DFT results

- PbSnS2 (space group P21/m): LDA (remark: doubtful: it includes the strain energy of another functional's geometry) energy relative to the Pmc21 ordering 13.56 meV atom⁻¹
- Hg2SSe (space group P3m1): PBE+D3(BJ) (remark: doubtful: it includes the strain energy of another functional's geometry) energy relative to the Pmc21 ordering 3.534 meV atom⁻¹
- MgZnO2 (space group Cm): HSE (remark: doubtful: it includes the strain energy of another functional's geometry) energy relative to the Pmc21 ordering 0.632 meV atom⁻¹
- SnGeSe2 (space group Pmn21), Pm order with 100% unlike pairs: rev-vdW-DF2 energy relative to the Pmc21 ordering 1.675 meV atom⁻¹
- InGaAsP (space group P1): GGA-PBE energy relative to the Pmc21 ordering 15.60 meV atom⁻¹